Task: estimate the r2SCAN result for Ta₂BiInO₈ (space group P1̄) (+0.8% isotropic strain within the (001) plane).
Answer: E(ε) − E(0) 1.272 meV/atom and average in-plane stress (σxx + σyy)/2 (tensile > 0) 1.939 GPa